Calculated properties

[r2SCAN] orthorhombic MoTi3C3 [Cmcm]: magnetic moment per atom = 0.0 μB/atom
[r2SCAN] orthorhombic AlVZr [Amm2]: magnetic moment per atom = 0.0 μB/atom